DFT results

AlBIn2Sb4 (space group No. 38)
functional: PBEsol
K_0: 53 GPa

gallium orthovanadate (space group No. 63)
functional: PET-OMAD-S (machine-learned potential)
K_0: 99 GPa

Ni4Ta (space group No. 87)
functional: EAM (force field)
K_0: 208 GPa

Ba2Br2HgO2 (space group No. 12)
functional: PBEsol
K_0: 38 GPa

In5Ga2P5As2 (space group R3m)
functional: PBEsol
K_0: 67 GPa

C4HfSiTi2 (space group No. 156)
functional: LDA
K_0: 181 GPa

MgZr3 (space group No. 59)
functional: PBEsol
K_0: 85 GPa

AuCdGaLa (space group No. 216)
functional: HSE06
K_0: 70 GPa

Mn3Co4Zn (space group R-3m)
functional: MACE-MPA-0 (machine-learned potential)
K_0: 164 GPa

Cu2HgS3SnTe (space group No. 8)
functional: PET-MAD-S 1.6 (machine-learned potential)
K_0: 61 GPa

Ba2AlTaO6 (space group P4/mmm)
functional: PBEsol
K_0: 172 GPa

CoGe2Pt7 (space group No. 8)
functional: PBEsol
K_0: 208 GPa

Al2C2Hf3V (space group No. 156)
functional: HSE06
K_0: 143 GPa

Ca2IrRhN2 (space group Pmmm)
functional: PBEsol
K_0: 110 GPa

Ag2CaSn (space group No. 123)
functional: PET-OMat-S (machine-learned potential)
K_0: 52 GPa

BaCoSiO6 (space group P312)
functional: SevenNet-l3i5 (machine-learned potential)
remark: not the ground state
K_0: 83 GPa

HfPtSe2Te2 (space group Pm)
functional: rVV10
K_0: 33 GPa

Mg3HgSe2Te2 (space group P3m1)
functional: PET-OMat-S (machine-learned potential)
K_0: 38 GPa

Mo2TaW5 (space group No. 139)
functional: PBEsol
K_0: 301 GPa

Rh2Cu3 (space group R-3m)
functional: PET-MAD-S 1.6 (machine-learned potential)
K_0: 165 GPa

magnesium boronitride (space group No. 123)
functional: PET-OMAD-S (machine-learned potential)
K_0: 121 GPa

lanthanum dititanate (space group No. 12)
functional: MACE-MPA-0+D3(BJ) (machine-learned potential)
K_0: 93 GPa

BiMgO3 (space group No. 148)
functional: HISS
K_0: 151 GPa

TiMoPtAl5 (space group Pmm2)
functional: PET-OMat-S (machine-learned potential)
K_0: 133 GPa